Calculated properties

- monoclinic ZrO2, Sr–Ta defect pair (Sr_Zr–Ta_Zr), charge 0, spin 1/2, about C1 symmetry, nucleus: Sr with 7 O at 2.33 to 2.47 Å, part of the defect, 2.38 Å from the atom with the most spin: PBEsol on HSE06 geometries (remark: this charge is never the stable one; the sign means little, as η is near 1) quadrupole coupling eQVzz/h of ⁸⁷Sr 61.8 MHz